[hybrid DFT (HSE06)] LiCuCdGeS4 (space group Pna2_1): computed band gap = 2.13 eV
[G0W0 with spin-orbit coupling] Sr3Ga2SnGe3O14 (space group P321): computed band gap = 5.22 eV
[DFT (r2SCAN)] Ta2S3 (space group P6_3/mmc): computed band gap = 0.00 eV
[HSEsol] monoclinic LaTaO4: computed band gap = 5.07 eV
[hybrid DFT (HSE06)] In2Ga4S9 (space group P-4n2): computed band gap = 2.60 eV
[r2SCAN+rVV10] RbSbO3 (space group Pn-3): computed band gap = 2.65 eV
[hybrid DFT (HSE06)] ZrTi2O6 (space group P1): computed band gap = 4.44 eV
[hybrid DFT (HSE06)] PbBi2S4 (space group R-3m): computed band gap = 1.34 eV
[DFT (r2SCAN)] KNaTlAlF6 (space group F-43m): computed band gap = 5.90 eV
[hybrid DFT (HSE06)] CaCu(PO4)(OH) (space group P212121): computed band gap = 3.83 eV
[hybrid DFT (HSE06)] NiSn(BO3)2 (space group R-3): computed band gap = 5.20 eV
[DFT (r2SCAN)] Hf4Nb4TlSi8Sb4Te4 (space group Cmmm): computed band gap = 0.00 eV
[hybrid DFT (HSE06)] Cd2Zn2(SH)S3Br (space group P21/m): computed band gap = 2.87 eV
[hybrid DFT (HSE06)] KLaWO5 (space group P212121): computed band gap = 4.85 eV
[PBE0] NaMn2FeO6 (space group C2/m): computed band gap = 3.86 eV
[hybrid DFT (HSE06)] RbNbO3 (space group P4_2/m): computed band gap = 4.19 eV
[DFT (r2SCAN)] Cs3Na2Ti8O18 (space group Cm): computed band gap = 0.00 eV
[hybrid DFT (HSE06)] MgB2C2 (space group Pbcm): computed band gap = 1.69 eV
[DD-r2SCANH with spin-orbit coupling] orthorhombic Ba2SiO4: computed band gap = 7.95 eV
[HSE06+D3] P2Te3 (space group P21/c): computed band gap = 1.13 eV
[hybrid DFT (HSE06)] Ba12Lu22AgScO48 (space group P1): computed band gap = 1.59 eV
[hybrid DFT (HSE06)] Ag2GaBO4 (space group Pc): computed band gap = 2.20 eV
[hybrid DFT (HSE06)] LiGaNb2O4 (space group P6_3/mmc): computed band gap = 0.00 eV
[DD-r2SCANH with spin-orbit coupling] K2W2O7 (space group P2_1/c): computed band gap = 4.91 eV